Within LAK on r²SCAN geometries, an O atom (bonded to 1 Ga and 3 Zn; 3.31 Å from the defect) at an O vacancy with one H 3.8 Å away (charge -1; as H on metal; the missing O was bonded to 1 In, 1 Ga and 2 Zn; the metals nearest to the vacant site are Zn at 1.6 Å, In at 1.6 Å, Zn at 2.1 Å, Zn at 2.4 Å and Ga at 2.9 Å) in amorphous 1:1:4 indium-gallium-zinc oxide (remark: such values missed their lab check; a learned potential made the glass; it may ionize in a larger cell; metals trap two of the electrons, and in HSE06 such forms are almost never as stable as charge +1; the sign means little, as η is near 1) is found to have a quadrupole coupling C_Q of ¹⁷O of -2.21 MHz.

Si on N's site next to interstitial H in beta-Si3N4 (P63/m) (on the N site with 3 Si neighbours at a mean 1.74 Å, net spin 1 μB at charge -1 and 0 μB at charge -2, in a metastable form at charge -2) was studied in HISS (remark: one charge is never the lowest (negative U); the pair isn't bound at some charges; such barriers missed their lab check, and real ones can be far lower), where its classical capture barrier from the configuration-coordinate curves (electron capture at charge -1) equals 0.03 eV and its Marcus capture barrier (electron capture at charge -1) equals 0.02 eV.